DFT results

## amorphous SiO2 with 4.1 OH per nm², band of the symmetric N-C stretch of CH3 bonded to N (mixed with the rock of CH3 bonded to N; one mode per cell) at the reacting site after the step O-H* + SiMe3(NMe2) → O-SiMe2(NMe2)* + CH4, 1.5 nm² cell
GGA-PBEsol results
remark: such values missed their lab check in r2SCAN+rVV10; one small patch, and a learned potential made the glass; the product may have lower forms
harmonic wavenumber: 920 cm-1